Relaxed structures from a DFT study of perovskite SrHfO3 with 2 Gd for Sr and 1 Sr vacancy in 8 formula units; lowest arrangement found, stress-free

They can include metastable forms, forms that only their symmetry keeps from distorting, and reference structures, such as a clean host or a free molecule. Many lattices were held, and may come from another functional. Learned potentials proposed many of the starting structures, and made any amorphous part.

A crystal, started in the perovskite structure (Gd2Hf8Sr5O24), loosely relaxed in PBEsol with the lattice free:
{"group": "Pmm2", "cell": {"a": 8.103, "b": 8.107, "c": 8.06}, "sites": [["Gd", "1a", 0, 0, 0.0557], ["Gd", "1d", 0.5, 0.5, 0.9934], ["Hf", "4i", 0.2471, 0.2483, 0.7522], ["Hf", "4i", 0.2503, 0.2547, 0.2534], ["O", "2e", 0.2533, 0, 0.7073], ["O", "2e", 0.2935, 0, 0.2674], ["O", "2f", 0.2302, 0.5, 0.1908], ["O", "2f", 0.2763, 0.5, 0.8081], ["O", "2g", 0, 0.1945, 0.2764], ["O", "2g", 0, 0.2615, 0.7192], ["O", "2h", 0.5, 0.249, 0.81], ["O", "2h", 0.5, 0.286, 0.188], ["O", "4i", 0.2001, 0.1995, 0.0008], ["O", "4i", 0.301, 0.272, 0.4997], ["Sr", "1a", 0, 0, 0.5175], ["Sr", "1b", 0, 0.5, 0.9787], ["Sr", "1c", 0.5, 0, 0.0146], ["Sr", "1c", 0.5, 0, 0.5064], ["Sr", "1d", 0.5, 0.5, 0.5238]]}

A crystal, started in the perovskite structure (Gd2Hf8Sr5O24), loosely relaxed in PBEsol with the lattice free:
{"group": "Pm", "cell": {"a": 8.063, "b": 8.077, "c": 8.076, "beta": 91.04}, "sites": [["Gd", "1b", 0.033, 0.5, 0.9791], ["Gd", "1b", 0.5358, 0.5, 0.4704], ["Hf", "2c", 0.2551, 0.249, 0.2484], ["Hf", "2c", 0.2556, 0.2496, 0.75], ["Hf", "2c", 0.7488, 0.2468, 0.2432], ["Hf", "2c", 0.751, 0.2494, 0.7507], ["O", "1a", 0.2092, 0, 0.2258], ["O", "1a", 0.2897, 0, 0.7586], ["O", "1a", 0.7313, 0, 0.6947], ["O", "1a", 0.8048, 0, 0.2814], ["O", "1b", 0.1878, 0.5, 0.7339], ["O", "1b", 0.2948, 0.5, 0.3103], ["O", "1b", 0.6931, 0.5, 0.2302], ["O", "1b", 0.7993, 0.5, 0.8072], ["O", "2c", 0.0017, 0.2144, 0.7919], ["O", "2c", 0.2035, 0.2247, 0.4998], ["O", "2c", 0.2696, 0.3107, 0.0011], ["O", "2c", 0.5007, 0.3112, 0.6998], ["O", "2c", 0.5016, 0.2309, 0.3092], ["O", "2c", 0.7128, 0.2234, 0.998], ["O", "2c", 0.7797, 0.3033, 0.4994], ["O", "2c", 0.9998, 0.3079, 0.2018], ["Sr", "1a", 0.4846, 0, 0.5091], ["Sr", "1a", 0.9821, 0, 0.0107], ["Sr", "1a", 0.9992, 0, 0.5223], ["Sr", "1b", 0.0172, 0.5, 0.4782], ["Sr", "1b", 0.5176, 0.5, 0.9784]]}

A crystal, started in the perovskite structure (Gd2Hf8Sr5O24), loosely relaxed in PBEsol with the lattice free:
{"group": "Pmm2", "cell": {"a": 8.058, "b": 8.062, "c": 8.137}, "sites": [["Gd", "1b", 0, 0.5, 0.4479], ["Gd", "1c", 0.5, 0, 0.5242], ["Hf", "4i", 0.2516, 0.2513, 0.7503], ["Hf", "4i", 0.2536, 0.2431, 0.25], ["O", "2e", 0.2374, 0, 0.699], ["O", "2e", 0.2945, 0, 0.3256], ["O", "2f", 0.1927, 0.5, 0.228], ["O", "2f", 0.2986, 0.5, 0.783], ["O", "2g", 0, 0.1932, 0.2329], ["O", "2g", 0, 0.2657, 0.7838], ["O", "2h", 0.5, 0.2257, 0.6785], ["O", "2h", 0.5, 0.3023, 0.2795], ["O", "4i", 0.2019, 0.3, 0.5004], ["O", "4i", 0.2661, 0.2304, 0.0018], ["Sr", "1a", 0, 0, 0.4892], ["Sr", "1a", 0, 0, 0.9854], ["Sr", "1b", 0, 0.5, 0.9918], ["Sr", "1d", 0.5, 0.5, 0.0199], ["Sr", "1d", 0.5, 0.5, 0.5175]]}

A crystal, started in the perovskite structure (Gd2Hf8Sr5O24), loosely relaxed in PBEsol with the lattice free:
{"group": "Pm", "cell": {"a": 8.039, "b": 8.07, "c": 8.115, "beta": 90.81}, "sites": [["Gd", "1a", 0.0164, 0, 0.9749], ["Gd", "1b", 0.4706, 0.5, 0.0386], ["Hf", "2c", 0.2428, 0.2465, 0.2538], ["Hf", "2c", 0.254, 0.2503, 0.7499], ["Hf", "2c", 0.7476, 0.2487, 0.7516], ["Hf", "2c", 0.7536, 0.2489, 0.2476], ["O", "1a", 0.2159, 0, 0.7821], ["O", "1a", 0.3016, 0, 0.2622], ["O", "1a", 0.7012, 0, 0.2178], ["O", "1a", 0.7827, 0, 0.8279], ["O", "1b", 0.2183, 0.5, 0.2094], ["O", "1b", 0.3148, 0.5, 0.7843], ["O", "1b", 0.734, 0.5, 0.7121], ["O", "1b", 0.814, 0.5, 0.273], ["O", "2c", 0.0022, 0.2745, 0.7975], ["O", "2c", 0.2227, 0.2941, 0.5009], ["O", "2c", 0.3027, 0.2454, 0.0028], ["O", "2c", 0.4998, 0.3048, 0.2733], ["O", "2c", 0.5009, 0.1969, 0.7104], ["O", "2c", 0.6933, 0.3068, 0.9983], ["O", "2c", 0.7698, 0.229, 0.4984], ["O", "2c", 0.9993, 0.2055, 0.1739], ["Sr", "1a", 0.4976, 0, 0.9857], ["Sr", "1a", 0.5272, 0, 0.4794], ["Sr", "1b", 0.4917, 0.5, 0.5091], ["Sr", "1b", 0.9788, 0.5, 0.0097], ["Sr", "1b", 0.9847, 0.5, 0.5211]]}

A crystal, started in the perovskite structure (Gd2Hf8Sr5O24), loosely relaxed in PBEsol with the lattice free:
{"group": "Pm", "cell": {"a": 8.068, "b": 8.054, "c": 8.101, "beta": 90.79}, "sites": [["Gd", "1a", 0.9993, 0, 0.5398], ["Gd", "1b", 0.5385, 0.5, 0.4753], ["Hf", "2c", 0.2512, 0.2507, 0.7559], ["Hf", "2c", 0.2533, 0.2481, 0.252], ["Hf", "2c", 0.7441, 0.248, 0.7515], ["Hf", "2c", 0.7506, 0.2443, 0.2511], ["O", "1a", 0.2154, 0, 0.2236], ["O", "1a", 0.2848, 0, 0.7689], ["O", "1a", 0.7295, 0, 0.68], ["O", "1a", 0.8159, 0, 0.3059], ["O", "1b", 0.1915, 0.5, 0.7271], ["O", "1b", 0.293, 0.5, 0.3218], ["O", "1b", 0.6981, 0.5, 0.2301], ["O", "1b", 0.7749, 0.5, 0.7946], ["O", "2c", 0.0005, 0.2969, 0.2245], ["O", "2c", 0.1968, 0.2019, 0.5035], ["O", "2c", 0.2697, 0.3003, 0.0045], ["O", "2c", 0.495, 0.3027, 0.6996], ["O", "2c", 0.5018, 0.2325, 0.3128], ["O", "2c", 0.7289, 0.2195, 0.002], ["O", "2c", 0.7769, 0.3056, 0.5024], ["O", "2c", 0.9958, 0.1952, 0.7703], ["Sr", "1a", 0.4722, 0, 0.5127], ["Sr", "1a", 0.9891, 0, 0.0132], ["Sr", "1b", 0.0095, 0.5, 0.9938], ["Sr", "1b", 0.0135, 0.5, 0.4821], ["Sr", "1b", 0.5118, 0.5, 0.9856]]}

A crystal, started in the perovskite structure (Gd2Hf8Sr5O24), relaxed in PBEsol with the lattice free:
{"group": "Pm", "cell": {"a": 8.035, "b": 8.081, "c": 8.103, "beta": 90.99}, "sites": [["Gd", "1a", 0.4636, 0, 0.5217], ["Gd", "1a", 0.9748, 0, 0.5306], ["Hf", "2c", 0.2524, 0.2524, 0.7514], ["Hf", "2c", 0.2529, 0.2515, 0.2506], ["Hf", "2c", 0.7451, 0.2509, 0.7512], ["Hf", "2c", 0.753, 0.2492, 0.2485], ["O", "1a", 0.23, 0, 0.2087], ["O", "1a", 0.3119, 0, 0.7696], ["O", "1a", 0.7134, 0, 0.6821], ["O", "1a", 0.823, 0, 0.2857], ["O", "1b", 0.2022, 0.5, 0.7164], ["O", "1b", 0.2783, 0.5, 0.3133], ["O", "1b", 0.7208, 0.5, 0.2499], ["O", "1b", 0.7907, 0.5, 0.7667], ["O", "2c", 0.0004, 0.1911, 0.7694], ["O", "2c", 0.0043, 0.2939, 0.2115], ["O", "2c", 0.208, 0.1843, 0.4985], ["O", "2c", 0.2748, 0.2717, 0.9988], ["O", "2c", 0.4987, 0.2659, 0.6804], ["O", "2c", 0.5053, 0.1961, 0.3024], ["O", "2c", 0.7272, 0.1981, 0.9975], ["O", "2c", 0.806, 0.266, 0.4994], ["Sr", "1a", 0.4849, 0, 0.0226], ["Sr", "1a", 0.9919, 0, 0.0141], ["Sr", "1b", 0.0015, 0.5, 0.478], ["Sr", "1b", 0.02, 0.5, 0.9887], ["Sr", "1b", 0.526, 0.5, 0.4867]]}

A crystal, started in the perovskite structure (Gd2Hf8Sr5O24), relaxed in r2SCAN+rVV10 with the lattice free:
{"group": "Pm", "cell": {"a": 8.041, "b": 8.087, "c": 8.109, "beta": 90.87}, "sites": [["Gd", "1a", 0.4656, 0, 0.5211], ["Gd", "1a", 0.9766, 0, 0.5289], ["Hf", "2c", 0.2528, 0.2528, 0.7518], ["Hf", "2c", 0.2534, 0.2518, 0.2503], ["Hf", "2c", 0.7452, 0.2512, 0.7514], ["Hf", "2c", 0.7527, 0.2496, 0.248], ["O", "1a", 0.2297, 0, 0.2105], ["O", "1a", 0.3093, 0, 0.769], ["O", "1a", 0.7144, 0, 0.6834], ["O", "1a", 0.8207, 0, 0.2861], ["O", "1b", 0.2039, 0.5, 0.7162], ["O", "1b", 0.2781, 0.5, 0.3119], ["O", "1b", 0.7208, 0.5, 0.2463], ["O", "1b", 0.7898, 0.5, 0.7668], ["O", "2c", 0.0005, 0.1935, 0.7693], ["O", "2c", 0.0043, 0.2922, 0.2123], ["O", "2c", 0.2083, 0.1866, 0.4986], ["O", "2c", 0.2754, 0.2715, 0.999], ["O", "2c", 0.4989, 0.2655, 0.6822], ["O", "2c", 0.5053, 0.1966, 0.302], ["O", "2c", 0.7276, 0.1989, 0.9975], ["O", "2c", 0.8035, 0.2675, 0.4991], ["Sr", "1a", 0.4855, 0, 0.0213], ["Sr", "1a", 0.9931, 0, 0.0138], ["Sr", "1b", 0.0023, 0.5, 0.4793], ["Sr", "1b", 0.0178, 0.5, 0.9894], ["Sr", "1b", 0.5263, 0.5, 0.4874]]}

A crystal, started in the perovskite structure (Gd2Hf8Sr5O24), relaxed in LDA with the lattice free:
{"group": "Pm", "cell": {"a": 7.967, "b": 8.017, "c": 8.04, "beta": 91.04}, "sites": [["Gd", "1a", 0.4629, 0, 0.5215], ["Gd", "1a", 0.9746, 0, 0.5309], ["Hf", "2c", 0.2523, 0.2525, 0.7514], ["Hf", "2c", 0.253, 0.2519, 0.2513], ["Hf", "2c", 0.7448, 0.2505, 0.7512], ["Hf", "2c", 0.753, 0.2488, 0.2481], ["O", "1a", 0.2296, 0, 0.2091], ["O", "1a", 0.3125, 0, 0.7704], ["O", "1a", 0.7127, 0, 0.6808], ["O", "1a", 0.8246, 0, 0.2852], ["O", "1b", 0.2004, 0.5, 0.7164], ["O", "1b", 0.2788, 0.5, 0.3162], ["O", "1b", 0.7205, 0.5, 0.2502], ["O", "1b", 0.7917, 0.5, 0.7659], ["O", "2c", 0.0003, 0.1902, 0.7702], ["O", "2c", 0.0042, 0.2953, 0.2106], ["O", "2c", 0.2072, 0.1835, 0.4988], ["O", "2c", 0.2752, 0.2719, 0.9992], ["O", "2c", 0.4984, 0.266, 0.6785], ["O", "2c", 0.5054, 0.1954, 0.303], ["O", "2c", 0.7266, 0.1962, 0.9973], ["O", "2c", 0.8072, 0.2657, 0.4993], ["Sr", "1a", 0.4839, 0, 0.0238], ["Sr", "1a", 0.992, 0, 0.0145], ["Sr", "1b", 0.0013, 0.5, 0.4773], ["Sr", "1b", 0.0207, 0.5, 0.9875], ["Sr", "1b", 0.5279, 0.5, 0.4868]]}
